Calculated properties

monoclinic HfO2 (P21/c), Mg on Hf's site next to S on O's site, in its lowest form at each charge by HSE06 (remark: its two charges lie on unlike sites or axes; a charge isn't stable at this strain; not checked against measurements) -> ε(+2/0) − E_VBM under [100] uniaxial stress at -1% strain 2.602 eV